Computed values

Task: estimate the PET-MAD-S 1.6 (machine-learned potential) result for Ga<sub>6</sub>N<sub>2</sub>P<sub>2</sub>SbAs (#1).
Answer: ΔE<sub>f</sub> -0.28 eV atom⁻¹

Task: estimate the SOGGA result for ZrSc7Bi4 (I-42m).
Answer: ΔE<sub>f</sub> -0.60 eV atom⁻¹

Task: estimate the hybrid DFT (HSE06) result for NbVF6 (I4/mmm).
Answer: ΔE<sub>f</sub> -3.23 eV atom⁻¹

Q: What does r2SCAN+rVV10 give for Lu<sub>2</sub>BiPO<sub>6</sub> (#160)?
A: The ΔE<sub>f</sub> is -2.66 eV atom⁻¹.

Task: estimate the DFT (r2SCAN) result for BaAu4ZnIn (I-4m2).
Answer: ΔE<sub>f</sub> -0.46 eV atom⁻¹

Q: What does SevenNet-l3i5 (machine-learned potential) give for BaGeF (#166)?
A: The ΔE<sub>f</sub> is -2.21 eV atom⁻¹.

Task: estimate the vdW-DF3-opt2 result for V<sub>2</sub>Pt<sub>3</sub> intermetallic (#139).
Answer: ΔE<sub>f</sub> -0.56 eV atom⁻¹

Task: estimate the SCAN result for Hf<sub>3</sub>W<sub>3</sub>Ge<sub>2</sub>Si (#189) (remark: doubtful: it includes the strain energy of another functional's geometry).
Answer: ΔE<sub>f</sub> -0.44 eV atom⁻¹

Q: What does DFT (PBEsol) give for TaSn<sub>2</sub> intermetallic (#140)?
A: The ΔE<sub>f</sub> is -0.06 eV atom⁻¹.

Q: What does hybrid DFT (HSE06) give for Cs2KBr3 (P-3m1)?
A: The ΔE<sub>f</sub> is -1.95 eV atom⁻¹.

Task: estimate the DFT (r2SCAN) result for AlAsO4 (Cmcm).
Answer: ΔE<sub>f</sub> -2.18 eV atom⁻¹
Experimentally, AlAsO4 (P3121) has a formation enthalpy of -1431.1 kJ/mol, or -2.4721 eV/atom (298.15 K).

Task: estimate the DFT (r2SCAN) result for InGaAsSb (#9).
Answer: ΔE<sub>f</sub> -0.31 eV atom⁻¹

Q: What does DFT (r2SCAN) give for Zn<sub>4</sub>Se<sub>2</sub>STe (#6) (remark: doubtful: it includes the strain energy of another functional's geometry)?
A: The ΔE<sub>f</sub> is -0.59 eV atom⁻¹.

Q: What does rMS-RPBEl give for ZrMo5C6 (P4/mmm) (remark: doubtful: it includes the strain energy of another functional's geometry)?
A: The ΔE<sub>f</sub> is 0.03 eV atom⁻¹.

Q: What does r2SCAN+rVV10 give for the magnesium cadmium palladium silicide MgCdPd<sub>3</sub>Si (#160) (remark: doubtful: it includes the strain energy of another functional's geometry)?
A: The ΔE<sub>f</sub> is -0.58 eV atom⁻¹.

Task: estimate the DFT (r2SCAN) result for the magnesium copper gallium selenide MgCuGaSe<sub>3</sub> (#8).
Answer: ΔE<sub>f</sub> -0.84 eV atom⁻¹

Q: What does RPA@r2SCAN give for TiRe (Pm-3m)?
A: The ΔE<sub>f</sub> is -0.35 eV atom⁻¹.

Q: What does vdW-DF-cx give for ScGeSb (#129)?
A: The ΔE<sub>f</sub> is -0.58 eV atom⁻¹.

Q: What does DFT (r2SCAN) give for the rubidium lithium zinc sulfide RbLiZnS<sub>2</sub> (#119)?
A: The ΔE<sub>f</sub> is -1.34 eV atom⁻¹.

Task: estimate the optB88-vdW result for the zirconium tungsten boride ZrW<sub>3</sub>B<sub>4</sub> (#25) (remark: doubtful: it includes the strain energy of another functional's geometry).
Answer: ΔE<sub>f</sub> -0.44 eV atom⁻¹

Q: What does PET-MAD-S 1.6 (machine-learned potential) give for the hafnium zirconium ruthenium antimonide HfZr<sub>3</sub>Ru<sub>4</sub>Sb<sub>4</sub> (#215)?
A: The ΔE<sub>f</sub> is -0.64 eV atom⁻¹.

Q: What does RPA@r2SCAN give for Ta<sub>3</sub>Ni intermetallic (#223)?
A: The ΔE<sub>f</sub> is -0.03 eV atom⁻¹.

Q: What does r2SCAN-L give for trimanganese silicide (#223) (remark: doubtful)?
A: The ΔE<sub>f</sub> is -0.18 eV atom⁻¹.
When Mn3Si (Fm-3m) is measured, the formation enthalpy is -25.6 kcal/mol (298 K).

Task: estimate the MACE-MPA-0 (machine-learned potential) result for MgRhZn intermetallic (#74).
Answer: ΔE<sub>f</sub> -0.43 eV atom⁻¹

Task: estimate the optB88-vdW result for the tantalum vanadium boride TaVB<sub>4</sub> (#71) (remark: doubtful: it includes the strain energy of another functional's geometry).
Answer: ΔE<sub>f</sub> -0.66 eV atom⁻¹

Q: What does vdW-DF-cx give for TaNb<sub>2</sub>Au<sub>3</sub> intermetallic (#123) (remark: doubtful: it includes the strain energy of another functional's geometry)?
A: The ΔE<sub>f</sub> is -0.09 eV atom⁻¹.

Task: estimate the PET-OMAD-S (machine-learned potential) result for Ru<sub>4</sub>Al<sub>7</sub>In<sub>5</sub> intermetallic (#8).
Answer: ΔE<sub>f</sub> -0.29 eV atom⁻¹

Task: estimate the optPBE-vdW result for La2Y2GePTe2 (P2/m).
Answer: ΔE<sub>f</sub> -1.47 eV atom⁻¹

Q: What does SevenNet-0 (machine-learned potential) give for In<sub>2</sub>B<sub>3</sub>As<sub>2</sub>Sb<sub>3</sub> (#160)?
A: The ΔE<sub>f</sub> is 0.23 eV atom⁻¹.

Task: estimate the DFT (r2SCAN) result for the scandium copper selenide ScCuSe<sub>2</sub> (#113).
Answer: ΔE<sub>f</sub> -1.28 eV atom⁻¹

Q: What does DFT (PBEsol) give for Nb3P2 (P4/mbm)?
A: The ΔE<sub>f</sub> is -0.87 eV atom⁻¹.

Task: estimate the SevenNet-l3i5 (machine-learned potential) result for Hg<sub>3</sub>Te<sub>2</sub>I<sub>2</sub> (#199).
Answer: ΔE<sub>f</sub> -0.31 eV atom⁻¹